Simulation summary

Q: What does r2SCAN give for the intermetallic Ti3Ru2Pt (101) surface (space group #123) (film 11.7 angstroms in thickness)?
A: The electronic density of states near the Fermi level (within about 0.2 eV) is 0.739 states/eV per atom.

Q: What does r2SCAN give for the intermetallic SrAuZn2Sn (100) surface (space group #107) (film 8.9 angstroms in thickness) (remark: doubtful)?
A: The electronic density of states near the Fermi level (within about 0.2 eV) is 0.329 states/eV per atom.

Task: estimate the PBEsol result for the intermetallic LaRh2Zn5 (010) surface (space group #71) (film 3.7 angstroms in thickness) (remark: doubtful).
Answer: electronic density of states near the Fermi level (within about 0.2 eV) 0.370 states/eV per atom

Task: estimate the r2SCAN result for the intermetallic Sr3Al2Sn2 (100) surface (space group #71) (film 4.5 angstroms in thickness).
Answer: electronic density of states near the Fermi level (within about 0.2 eV) 1.249 states/eV per atom